DFT results

aqueous [TaF4(OH)(H2O)], octahedral, singlet / B3LYP-D4/C-PCM with no outer waters / minimum Ta–F bond length 1.922 Å / Ta–F bond length (max) 1.929 Å / Ta–OOH distance 1.840 Å / Ta–O(water) bond distance 2.228 Å